PET-MAD-S 1.6+D3(BJ) (machine-learned potential) gives InAlP2 (space group P3m1) (+1.5% biaxial strain in the (0001) plane) a volume per atom of 23.2 Å3/atom.

PET-OMAD-S (machine-learned potential) predicts that In5Ga2N7 (space group I-4m2) has a volume per atom of 14.3 Å3/atom.

r²SCAN+rVV10 gives CsRbMg2Bi2 (space group P4mm) a volume per atom of 36.8 Å3/atom.

BEEF-vdW predicts that TiAuNiAl (space group F-43m) has a volume per atom of 15.0 Å3/atom.

hybrid DFT (HSE06) predicts that Ta2NbSi (space group Ama2) has a volume per atom of 16.6 Å3/atom.

GFN1-xTB (tight binding) predicts that In5AlN6 (space group R3) has a volume per atom of 16.5 Å3/atom.

DFT (LDA) gives CdAl4P4Te (space group R3m) a volume per atom of 22.1 Å3/atom.

r²SCAN+SOC predicts that Ba2InAuAs2 (space group P-6m2) has a volume per atom of 29.7 Å3/atom.